Calculated properties

TaCo7 (space group Fm-3m) by DFT-PBEsol => magnetic moment per atom 1.06 μB/atom
BaMoSe3 (space group P63/mmc), 4 GPa by r2SCAN+SOC => magnetic moment per atom 0.28 μB/atom
VFePdNi (space group P2/m) by optB88-vdW => magnetic moment per atom 0.60 μB/atom
WFeIr6 (space group P4/mmm) by DFT-r2SCAN => magnetic moment per atom 0.00 μB/atom